First-principles data

At the PET-OMat-S (machine-learned potential) level, rhombohedral TlVC2 (space group R3m, rhombohedral) shows a C44 of 40.98 GPa, a Poisson's ratio (Voigt–Reuss–Hill average) of 0.330, a polycrystalline longitudinal sound velocity of 4.687 km s⁻¹, a transverse elastic wave velocity in the polycrystal of 2.360 km s⁻¹ and a Debye temperature (elastic) of 320.5 K.